crystal  space group  method  result
Y2CoPt4Ga3  P-4m2  r²SCAN  plasma frequency 3.36 eV; square root of the mean-square Fermi velocity 4.09 ×10⁵ m/s; resistivity–mean free path product (ρλ) 19.1 ×10⁻¹⁶ Ω m²; lowest plasma frequency ω_p 1.95 eV; max. plasma freq. 3.87 eV; electrical resistivity times electron mean free path (ρ·λ) for transport along the best axis 14.4 ×10⁻¹⁶ Ω m²
TaAu2Zn  P4/mmm  r²SCAN  plasma frequency 7.27 eV; square root of the mean-square Fermi velocity 7.38 ×10⁵ m/s; resistivity–mean free path product (ρλ) 7.53 ×10⁻¹⁶ Ω m²; lowest plasma frequency ω_p 6.02 eV; max. plasma freq. 7.83 eV; electrical resistivity times electron mean free path (ρ·λ) for transport along the best axis 6.51 ×10⁻¹⁶ Ω m²
CoRuGa2  P4/mmm  r²SCAN  plasma frequency 4.39 eV; square root of the mean-square Fermi velocity 4.69 ×10⁵ m/s; resistivity–mean free path product (ρλ) 12.9 ×10⁻¹⁶ Ω m²; lowest plasma frequency ω_p 3.85 eV; max. plasma freq. 4.64 eV; electrical resistivity times electron mean free path (ρ·λ) for transport along the best axis 11.3 ×10⁻¹⁶ Ω m²
Ba3Pd2Au3  Cmcm  r²SCAN  plasma frequency 2.43 eV; square root of the mean-square Fermi velocity 4.64 ×10⁵ m/s; resistivity–mean free path product (ρλ) 42.0 ×10⁻¹⁶ Ω m²; lowest plasma frequency ω_p 1.93 eV; max. plasma freq. 2.74 eV; electrical resistivity times electron mean free path (ρ·λ) for transport along the best axis 33.3 ×10⁻¹⁶ Ω m²
Ir3Ga7  Im-3m  r²SCAN  plasma frequency 3.22 eV; square root of the mean-square Fermi velocity 4.54 ×10⁵ m/s; resistivity–mean free path product (ρλ) 22.9 ×10⁻¹⁶ Ω m²
Ag2AuGa  Pnma  r²SCAN  plasma frequency 5.74 eV; square root of the mean-square Fermi velocity 9.75 ×10⁵ m/s; resistivity–mean free path product (ρλ) 15.4 ×10⁻¹⁶ Ω m²; lowest plasma frequency ω_p 5.34 eV; max. plasma freq. 6.12 eV; electrical resistivity times electron mean free path (ρ·λ) for transport along the best axis 13.1 ×10⁻¹⁶ Ω m²
Ba2Ir2As2N  P-1  r²SCAN  plasma frequency 3.04 eV; square root of the mean-square Fermi velocity 4.40 ×10⁵ m/s; resistivity–mean free path product (ρλ) 25.2 ×10⁻¹⁶ Ω m²; lowest plasma frequency ω_p 1.62 eV; max. plasma freq. 3.89 eV; electrical resistivity times electron mean free path (ρ·λ) for transport along the best axis 16.5 ×10⁻¹⁶ Ω m²
Mg14SiBi  P-6m2  r²SCAN  plasma frequency 4.82 eV; square root of the mean-square Fermi velocity 7.20 ×10⁵ m/s; resistivity–mean free path product (ρλ) 16.2 ×10⁻¹⁶ Ω m²; lowest plasma frequency ω_p 4.36 eV; max. plasma freq. 5.62 eV; electrical resistivity times electron mean free path (ρ·λ) for transport along the best axis 12.6 ×10⁻¹⁶ Ω m²
BaPd2Si  P63/mmc  r²SCAN  plasma frequency 5.74 eV; square root of the mean-square Fermi velocity 7.45 ×10⁵ m/s; resistivity–mean free path product (ρλ) 12.2 ×10⁻¹⁶ Ω m²; lowest plasma frequency ω_p 1.24 eV; max. plasma freq. 6.98 eV; electrical resistivity times electron mean free path (ρ·λ) for transport along the best axis 8.39 ×10⁻¹⁶ Ω m²
Sc10Si3As3  P-62m  r²SCAN  plasma frequency 2.29 eV; square root of the mean-square Fermi velocity 2.49 ×10⁵ m/s; resistivity–mean free path product (ρλ) 24.5 ×10⁻¹⁶ Ω m²; lowest plasma frequency ω_p 2.19 eV; max. plasma freq. 2.48 eV; electrical resistivity times electron mean free path (ρ·λ) for transport along the best axis 21.8 ×10⁻¹⁶ Ω m²
CaY2Si2  P4/mbm  r²SCAN  plasma frequency 2.08 eV; square root of the mean-square Fermi velocity 3.46 ×10⁵ m/s; resistivity–mean free path product (ρλ) 40.2 ×10⁻¹⁶ Ω m²; lowest plasma frequency ω_p 2.03 eV; max. plasma freq. 2.18 eV; electrical resistivity times electron mean free path (ρ·λ) for transport along the best axis 34.8 ×10⁻¹⁶ Ω m²
CoPtSnO6  P42nm  r2SCAN+U  plasma frequency 0.93 eV; square root of the mean-square Fermi velocity 1.24 ×10⁵ m/s; resistivity–mean free path product (ρλ) 73.1 ×10⁻¹⁶ Ω m²; lowest plasma frequency ω_p 0.48 eV; max. plasma freq. 1.09 eV; electrical resistivity times electron mean free path (ρ·λ) for transport along the best axis 54.7 ×10⁻¹⁶ Ω m²
La4Zn  I4/mmm  r²SCAN  plasma frequency 3.63 eV; square root of the mean-square Fermi velocity 4.39 ×10⁵ m/s; resistivity–mean free path product (ρλ) 17.3 ×10⁻¹⁶ Ω m²; lowest plasma frequency ω_p 2.33 eV; max. plasma freq. 4.13 eV; electrical resistivity times electron mean free path (ρ·λ) for transport along the best axis 13.5 ×10⁻¹⁶ Ω m²
Ba4Bi3ScO12  Im-3m  r²SCAN  plasma frequency 1.78 eV; square root of the mean-square Fermi velocity 3.04 ×10⁵ m/s; resistivity–mean free path product (ρλ) 52.4 ×10⁻¹⁶ Ω m²
CaMgIn2  P4/mmm  r²SCAN  plasma frequency 6.43 eV; square root of the mean-square Fermi velocity 11.6 ×10⁵ m/s; resistivity–mean free path product (ρλ) 14.6 ×10⁻¹⁶ Ω m²; lowest plasma frequency ω_p 4.44 eV; max. plasma freq. 7.22 eV; electrical resistivity times electron mean free path (ρ·λ) for transport along the best axis 11.9 ×10⁻¹⁶ Ω m²
LaSc2Zn3  P4/mmm  r²SCAN  plasma frequency 3.39 eV; square root of the mean-square Fermi velocity 3.36 ×10⁵ m/s; resistivity–mean free path product (ρλ) 15.8 ×10⁻¹⁶ Ω m²; lowest plasma frequency ω_p 2.34 eV; max. plasma freq. 3.80 eV; electrical resistivity times electron mean free path (ρ·λ) for transport along the best axis 12.8 ×10⁻¹⁶ Ω m²
Sc2Rh5Ga  Pbam  r²SCAN  plasma frequency 3.03 eV; square root of the mean-square Fermi velocity 2.85 ×10⁵ m/s; resistivity–mean free path product (ρλ) 17.0 ×10⁻¹⁶ Ω m²; lowest plasma frequency ω_p 2.94 eV; max. plasma freq. 3.20 eV; electrical resistivity times electron mean free path (ρ·λ) for transport along the best axis 15.8 ×10⁻¹⁶ Ω m²
Sr2Au3Sn4Bi  P-4m2  r²SCAN  plasma frequency 3.31 eV; square root of the mean-square Fermi velocity 5.92 ×10⁵ m/s; resistivity–mean free path product (ρλ) 29.1 ×10⁻¹⁶ Ω m²; lowest plasma frequency ω_p 1.78 eV; max. plasma freq. 3.86 eV; electrical resistivity times electron mean free path (ρ·λ) for transport along the best axis 22.2 ×10⁻¹⁶ Ω m²
CaRuGe2  P21/m  r²SCAN  plasma frequency 3.65 eV; square root of the mean-square Fermi velocity 4.95 ×10⁵ m/s; resistivity–mean free path product (ρλ) 19.4 ×10⁻¹⁶ Ω m²; lowest plasma frequency ω_p 2.80 eV; max. plasma freq. 4.19 eV; electrical resistivity times electron mean free path (ρ·λ) for transport along the best axis 14.7 ×10⁻¹⁶ Ω m²
EuFeOSe  P4/nmm  r²SCAN  plasma frequency 1.17 eV; square root of the mean-square Fermi velocity 1.07 ×10⁵ m/s; resistivity–mean free path product (ρλ) 46.2 ×10⁻¹⁶ Ω m²; lowest plasma frequency ω_p 0.55 eV; max. plasma freq. 1.38 eV; electrical resistivity times electron mean free path (ρ·λ) for transport along the best axis 35.5 ×10⁻¹⁶ Ω m²
ScRu2Sb  Fm-3m  r²SCAN  plasma frequency 0.80 eV; square root of the mean-square Fermi velocity 3.18 ×10⁵ m/s; resistivity–mean free path product (ρλ) 351 ×10⁻¹⁶ Ω m²
Sc2Pt3In2  C2/m  r²SCAN  plasma frequency 3.47 eV; square root of the mean-square Fermi velocity 4.41 ×10⁵ m/s; resistivity–mean free path product (ρλ) 19.1 ×10⁻¹⁶ Ω m²; lowest plasma frequency ω_p 2.22 eV; max. plasma freq. 4.16 eV; electrical resistivity times electron mean free path (ρ·λ) for transport along the best axis 13.8 ×10⁻¹⁶ Ω m²
MgRh3Zn2  P4/mmm  r²SCAN  plasma frequency 6.80 eV; square root of the mean-square Fermi velocity 7.29 ×10⁵ m/s; resistivity–mean free path product (ρλ) 7.91 ×10⁻¹⁶ Ω m²; lowest plasma frequency ω_p 6.28 eV; max. plasma freq. 7.04 eV; electrical resistivity times electron mean free path (ρ·λ) for transport along the best axis 7.26 ×10⁻¹⁶ Ω m²
YNb6Sn6  P6/mmm  r²SCAN  plasma frequency 2.17 eV; square root of the mean-square Fermi velocity 4.66 ×10⁵ m/s; resistivity–mean free path product (ρλ) 51.6 ×10⁻¹⁶ Ω m²; lowest plasma frequency ω_p 1.89 eV; max. plasma freq. 2.30 eV; electrical resistivity times electron mean free path (ρ·λ) for transport along the best axis 46.5 ×10⁻¹⁶ Ω m²